First-principles data

Formula  Theory  Remark  Energy of the substitutional Ag above the most stable state of Ag there [eV]  Energy of the pair of substitutional Ag and a vacancy on Rh sites above the most stable state of Ag there [eV]  Energy of the Ag interstitial or interstitialcy above the most stable state of Ag there [eV]
Ag diffusion in fcc Rh along the Σ3 (112) symmetric tilt grain boundary with tilt axis [1-10]  DFT (PBEsol)  the same calculation in r2SCAN missed its lab check  0.00  1.38  2.96